Compound, Space group, Theory, Remark, Formation energy per atom [eV/atom], experimental value
NbTaK₂O₆, Fm-3m, PBE, -, -2.59, -
WNb₂Zr₂C₅, R-3m, PBE, -, -0.58, -
CuAgCl₂, P4/mmm, PET-OMat-S (machine-learned potential), -, -0.41, -
MoTaS₃Se, P3m1, PET-OMat-S (machine-learned potential), doubtful: it includes the strain energy of another functional's geometry, -0.89, -
SnHfS₄, P3m1, r²SCAN, doubtful: it includes the strain energy of another functional's geometry, -1.18, -
Y₂Rb₂S₃O, Pm, MS2, -, -2.19, -
YAgTe2, P-421m, PBE, -, -0.93, -
AlGa₂SbAs₂, P3m1, PBE, -, -0.27, -
LiBSiO₄, I-4, r²SCAN, -, -2.81, -
NbTiC₂, Imma, r²SCAN, -, -0.91, -
Pb4SeSTe2, P2/m, r²SCAN, doubtful: it includes the strain energy of another functional's geometry, -0.57, -
Sn₂InAu, P-6m2, WC, -, -0.08, -
Pb₄SSe₂Te, Pm, rev-vdW-DF2, -, -0.52, -
Sc₂O₃, R3m, r2SCAN+rVV10, -, -3.78, Sc2O3 (Ia-3): formation enthalpy -1909.9 kJ/mol (298 K)
Ga₂SbCl, P-6m2, r²SCAN, doubtful: it includes the strain energy of another functional's geometry, -0.23, -
LiCu3O2, R-3m, LDA, -, -0.90, -
In₂Zn₃Pt₃, Pmm2, PET-OMAD-S (machine-learned potential), -, -0.32, -
ZnSnO2, P4/nmm, r2SCAN+D3(BJ), -, -1.34, -
Ti₂SnHfO₈, P2, r²SCAN, -, -3.03, -
Ga₂CO, R3m, rSCAN, doubtful: it includes the strain energy of another functional's geometry, -0.59, -
Cu₃PtAs₂, P-4m2, SCAN, doubtful: it includes the strain energy of another functional's geometry, -0.10, -
PdFeB₂, Amm2, PBEsol, doubtful: it includes the strain energy of another functional's geometry, -0.17, -
Hf₂SnSiO₈, Pm, WC, -, -2.95, -
ZnHgSeTe, R3m, LDA, doubtful: it includes the strain energy of another functional's geometry, -0.27, -